* 2H-AlN, Ge_Al center, N↑ − N↓ equivalent to 0 μB at q = +1 and 1 μB at q = 0: DFT-r2SCAN (remark: one charge is never the lowest (negative U); such barriers missed their lab check, and real ones can be far lower) classical activation energy for hole capture at charge 0, from the CC diagram 2.10 eV
* amorphous InZnO_x (In/Zn = 2/1), Zn atom (neighbours O at 1.92, 1.96 and 1.97 Å; H at 1.72 Å; nearest metal In at 3.05 Å; 1.72 Å from the defect) at interstitial H (charge -1; as H on metal; nearest metals Zn at 1.7 Å, In at 1.8 Å, Zn at 3.0 Å, In at 3.2 Å and In at 3.3 Å): LAK ΔSCF on r2SCAN geometries (remark: not checked against measurements; a learned potential made the glass; usually not the lowest form at this charge; without the cell's charged background, about 0.2 eV higher per unit of positive charge) ΔBE(Zn 2p) relative to the Zn mean in the defect-free film 0.15 eV
* H_i in a melt-quenched a-InGaZnO₄ model, dT/dt = -270 K/ps during the quench, net charge +1, hydroxide with Ga–O = 2.06 Å, Zn–O = 2.14 Å, In–O = 2.17 Å, shortest noncovalent H···O distance 2.29 Å: DFT-r2SCAN (remark: a learned potential made the glass; this method's wavenumbers just missed their lab check) harmonic O–H bond-stretching wavenumber 3762 1/cm, O–H bond length 0.964 Å, q_Bader(H) 0.55 e
* MoSi₂ (I4/mmm), vacancy-mediated copper diffusion, replacing silicon, with a silicon-site vacancy as its partner: DFT-r2SCAN (remark: not checked against measurements; a lower, disordered structure isn't counted; activation energies built on it missed their lab check) migration energy in the (001) plane 0.37 eV, upper limit on the migration energy for diffusion in all three dimensions 1.91 eV, highest transition-state energy among the impurity hops, referenced to the ground-state impurity–vacancy complex 0.36 eV
* amorphous oxide with a metal composition of In:Ga:Zn = 3:1:2, O atom (bonded to 3 In and 1 Zn; 3.47 Å from the defect) at interstitial H (charge -1; as a hydroxyl; nearest metals Zn at 2.5 Å, Ga at 2.6 Å, Zn at 2.6 Å, Zn at 2.6 Å and In at 2.7 Å): HSE06 on r2SCAN geometries (remark: such values missed their lab check; a learned potential made the glass; it may ionize in a larger cell; metals trap two of the electrons, and in HSE06 such forms are almost never as stable as charge +1; includes a lasting rearrangement of the glass) C_Q (e²qQ/h) of ¹⁷O -3.24 MHz
* TaF₂ adsorbed on the Al-terminated Al₃Ta(110) surface: rev-vdW-DF2 q_ads (Bader) -0.57 e, change in work function due to adsorption of one adsorbate per 1.4 nm² 0.37 eV, ω_max of the adsorbate (harmonic) 611 1/cm
* polar orthorhombic (Pca21) ZrO2 with Ca on 3.12% of the cation sites and compensating vacancies on 1.56% of the O sites, (111) film at +2% biaxial strain, one quasi-random Zr31CaO63 cell: HSE06 on r2SCAN+rVV10 geometries (remark: not checked against measurements) theoretical Eg (counting any defect levels) 5.02 eV
* gas-phase reaction Ir(acac)(CO)2 → Ir(acac)(CO) + CO, acac: acetylacetonato: a collision-limit estimate on ωB97M(2)//PBE0-D3(BJ) (remark: not checked against measurements) upper bound on log10(k∞/s⁻¹) at 200 °C -13.8, upper bound on log10(k∞/s⁻¹) at 300 °C -8.1, upper bound on log10(k∞/s⁻¹) at 400 °C -4.2
* gas-phase ion-pair formation e⁻ + SiCl(NHMe) → Si(NHMe)⁺ + Cl⁻ + e⁻: CCSD(T)//ωB97X-D3(BJ) (remark: not checked against measurements) thermochemical reaction threshold ΔE(0 K) 7.58 eV
* the gas-phase dissociation VOBr2 → VOBr + Br: ωB97M-V//ωB97X-D3(BJ) (remark: not checked against measurements; unsure, as CCSD(T) disagrees) D_0 3.13 eV
* reaction of the F⁻ anion with the silicon nitride model compound Si(OH)₃-NH₂ to break the Si–N bond under aqueous conditions, 1 further explicit water, etchant at 1 mol/L, associative path: ωB97M-V/SMD//B3LYP-D4 (remark: this method missed its lab check; the change with temperature is unreliable; with so few waters the separated reactants lie too high, so the etchant seems too reactive; ωB97M-V's Si-N barriers are far below those from measured etch rates) activation free energy at 80 °C (largest rise from the reactants or any earlier minimum) 25.8 kJ/mol, log10 k (Eyring, per bond, k in s⁻¹, 80 °C, 1 M etchant) 9.1
* (111) face of TiN with a full O adlayer, one-third H-capped, occupying the positions of the missing next N layer, C atom (bonded to 3 H and In; one of 3 alike) of intact adsorbed InMe3, adsorption density 1.08 nm⁻²: r2SCAN ΔSCF on r2SCAN+rVV10 geometries (remark: its lab check passed, but had no case like this; an idealized termination; the hole is probably overscreened in this small cell) BE(C 1s) relative to the Fermi edge with single-line experimental calibration 284.05 eV
* amorphous oxide with a metal composition of In:Ga:Zn = 10:1:1, O atom (bonded to 3 In; 3.11 Å from the defect) at an O vacancy holding two H (charge +2; as one H on metal and a hydroxyl; the missing O was bonded to 3 In and 1 Zn; nearest metals In at 1.9 Å, In at 2.3 Å, Zn at 2.6 Å, In at 2.8 Å and In at 3.4 Å): HSE06 on r2SCAN geometries (remark: such values missed their lab check; a learned potential made the glass) C_Q (e²qQ/h) of ¹⁷O -3.68 MHz
* Al (465) surface (Fm-3m), off-cut from (111), not reconstructed: DFT-PBEsol (remark: not checked against measurements) surface energy γ 1.06 J/m2; vs measured: Al (Fm-3m): mean surface energy 1.08 J/m² (solid at melting point)
* amorphous GaZnO_x (Ga/Zn = 2/1), O atom (neighbours Ga at 1.86 Å (which has 3 O), Ga at 1.88 Å (4 O), Ga at 1.89 Å (4 O); 5.42 Å from the defect) at an O vacancy holding one H (charge 0; as H on metal; the missing O was bonded to 2 Ga and 1 Zn; nearest metals Ga at 1.9 Å, Ga at 2.0 Å, Zn at 2.1 Å, Ga at 2.6 Å and Zn at 3.1 Å): LAK on r2SCAN geometries (remark: not checked against measurements; a learned potential made the glass; this form is never the stable one in HSE06) ¹⁷O isotropic hfcc -65.9 MHz, principal ¹⁷O hyperfine coupling constant of smallest magnitude -56.9 MHz, intermediate-magnitude principal component of the oxygen-17 hyperfine interaction -57.4 MHz, oxygen-17 principal hyperfine parameter A of largest magnitude -83.5 MHz
* a-Al₂O₃/a-In₃GaZn₂O₈ interface with a nearby oxygen vacancy, layer: amorphous In₃GaZn₂O₈, distance from interface 1: 6.8 Å, bonded atoms: 1 Ga + 1 In + 2 Zn: DFT-HSE06 (remark: one site in one model; this method missed its lab check) A_iso(67Zn) of the atom with the highest spin population, q = +1 404.6 MHz
* AlH adsorbed on Al/Ir-terminated IrAl(110): r2SCAN+rVV10//rev-vdW-DF2 (remark: the same calculation in rev-vdW-DF2 missed its lab check; some starts fell apart, so it may be short-lived) formation energy from bulk Al and gaseous H₂ -1.53 eV
* the gas-phase reaction Si(CH3)3(OCH3) + Si(OH)(NH2)3 → Si(CH3)3(OSi(NH2)3) + CH3OH, second reactant: a molecular model of a silanol on nitride; surface modeled: silicon nitride: ωB97M-V//ωB97X-D3(BJ) Eckart tunneling correction factor for the highest transition state at 100 °C 1.1, Eckart tunneling correction factor for the highest transition state at 200 °C 1.1, Eckart tunneling correction factor for the highest transition state at 300 °C 1, Eckart tunneling correction factor for the highest transition state at 400 °C 1
* bare W(110) slab, C6H6 adsorbed, 1.13 nm² surface unit cell: r2SCAN+rVV10 shortest distance from the molecule's C to the surface's W 2.18 Å, greatest lengthening of any carbon–carbon bond in the molecule upon adsorption 5 %, total Bader charge of the adsorbed molecule -1.08 e
* reaction Rh(EtCp)(cod)* + O* → Rh(cyclo[C(CHCH3)CHCHCHCH])(cod)* + OH* on Rh(111), cod: 1,5-cyclooctadiene: harmonic transition-state theory on r2SCAN+rVV10//rev-vdW-DF2 (remark: the same calculation in rev-vdW-DF2 missed its lab check on barriers; the barrier may be too low, as DFT didn't follow the whole path; the slab's lower magnetic state isn't used) base-10 logarithm of the per-site forward rate constant in s⁻¹ at 200 °C and unit coverages 3.5, base-10 logarithm of the per-site forward rate constant in s⁻¹ at 300 °C and unit coverages 5.1, base-10 logarithm of the per-site forward rate constant in s⁻¹ at 400 °C and unit coverages 6.3, log10 of the reverse rate constant in s⁻¹ at 300 °C, per site at unit coverages -10.3
* gas-phase dissociation TiF4(OH2)⁺ (in loosely held pieces) → TiF4⁺ + H2O: ωB97M-V//ωB97X-D3(BJ) (remark: not checked against measurements; DFT may falsely share the charge between the ion's pieces) ΔE_diss(0 K) 3.05 eV
* near-interface V_O at the 4H-SiC(1-100)/SiO₂ interface, 2-coordinated site (all Si) in amorphous SiO₂, 1.2 Å away from interface 2: DFT-HSE06 (remark: one site in one model; shallow levels aren't counted; the defect moves or rebonds away from this site) favoured charge state with the Fermi energy at the 4H-SiC VBM 2 e, most stable charge state when EF lies at the CBM of 4H-SiC -2 e
* the reaction Sc(acac)* → Sc(CH3C(O)CHC(CH2)O)* + H* on Al/Sc-terminated Al3Sc(111), acac: acetylacetonate: RPBE//rev-vdW-DF2 ETS − EIS, with the adsorbed reactant as initial state 1.20 eV
* a 4-layer stack of MoSe2 in AbA BcB AbA BcB stacking, sites lettered from the bottom, anions in capitals: DFT (LDA) (remark: not checked against measurements) van der Waals gap between the facing atomic planes of layers 1 and 2 from the bottom 3.040 Å, van der Waals gap between the facing atomic planes of layers 2 and 3 from the bottom 3.047 Å, van der Waals gap between the facing atomic planes of layers 3 and 4 from the bottom 3.042 Å